Simulation summary

Crystal & Case & Theory & Remark & Result \\
\hline
a-SiO2 with 4.1 surface OH sites per nm² & band of the Si-O stretch of OH bonded to Si (the higher in wavenumber of 2 such; one mode per cell) at the reacting site after the step O-H* + O-Hf(OH)3* → (O)2Hf(OH)2* + H2O (earlier: HfCl4 binds at O-H and loses Cl as HCl, then H2O replaces the grafted group's Cl with OH, releasing HCl (three times)), cell area 1.5 nm² & GGA-PBEsol & not checked against measurements; one small patch, and a learned potential made the glass; the product may have lower forms & IR intensity per cell from the dynamic dipole normal to the surface 41 km/mol \\
otherwise hydrogen-covered silicon (110) face & band of the Si-Si stretch of SiH3 bonded to Si (mixed with the Ge-Si stretch of SiH2 bonded to Ge and Si; one mode per cell) at the reacting site after the step Si2H6(g) → Si2H5* + H* (at two bonded surface atoms (bare Si and bare Ge)), cell area 1.3 nm² & GGA-PBEsol & not checked against measurements; the product may have lower forms; rough, from few k-points & total in-plane IR intensity per cell (both components added) 3.8 km/mol \\
β-Si3N4(0001) with 6.0 NH2 and 6.0 NH per nm² & band of the scissor of NH2 bonded to Si (the lower in wavenumber of 2 such; one mode per cell) at the reacting site after the step N-H* + N-Hf(NH2)3* → (N)2Hf(NH2)2* + NH3 (earlier: HfCl4 binds at N-H and loses Cl as HCl, then NH3 replaces the grafted group's Cl with NH2, releasing HCl (three times)), 1.5 nm² cell & GGA-PBEsol & not checked against measurements; the product may have lower forms & IR intensity per cell from the dynamic dipole normal to the surface 25 km/mol \\
amorphous InGaZnO4 with 6.9 OH per nm² & band of the bend of OH bonded to Ga and In (the 2nd highest in wavenumber of 4 such; one mode per cell) at the reacting site before the step O-H* + WF6 → O-WF5* + HF, 1.2 nm² cell & GGA-PBEsol & not checked against measurements; one small patch, and a learned potential made the glass & IR intensity per cell from the dynamic dipole normal to the surface 6.6 km/mol \\
hydroxylated α-Al2O3(0001), with 15.3 bridging OH per nm² & band of the rock of CH2 bonded to two C (mixed with the rock of CH3 bonded to C; one mode per cell) at the reacting site after the step O-H* + Ru(EtCp)2 → O-Ru(EtCp)* + EtCpH, 1.4 nm² cell & GGA-PBEsol & not checked against measurements; the product may have lower forms & IR intensity per cell from the dynamic dipole normal to the surface 0.1 km/mol \\
bare Ru(0001) & band of the antisymmetric C-H stretch of CH2 bonded to C and Zn (mixed with the antisymmetric C-H stretch of CH3 bonded to C; one mode per cell) at the reacting site after the step ZnEt2 → ZnEt* + Et*, 1.0 nm² cell & r2SCAN+rVV10 & not checked against measurements; the product may have lower forms & IR intensity per cell from the dynamic dipole normal to the surface 0.2 km/mol \\
a-HfO2 with 6.7 surface OH sites per nm² & band of the bend of OH bonded to two Hf (the highest in wavenumber of 7 such; one mode per cell) at the reacting site after the step O-HfCl3* + H2O → O-HfCl2(OH)* + HCl (earlier: HfCl4 binds at O-H and loses Cl as HCl), cell area 1.2 nm² & rev-vdW-DF2 & not checked against measurements; one small patch, and a learned potential made the glass; the product may have lower forms & IR intensity per cell from the dynamic dipole normal to the surface 3.2 km/mol \\
bare GaN(10-10) & band of the antisymmetric C-H stretch of CH3 bonded to N (the highest in wavenumber of 3 such; 2 modes per cell) at the reacting site after the step Hf(NMe2)4 → Hf(NMe2)3* + NMe2*, cell area 1.0 nm² & rev-vdW-DF2 & not checked against measurements; the product may have lower forms & IR intensity per cell from the dynamic dipole normal to the surface 0.2 km/mol \\